| formula | symmetry | functional | reflectance (450 nm) [%] | reflectance (550 nm) [%] | reflectance (633 nm) [%] | reflectance (650 nm) [%] |
|---|---|---|---|---|---|---|
| AlCuTb | P-62m, hexagonal | DFT (r2SCAN) | 53 | 53 | 53 | 54 |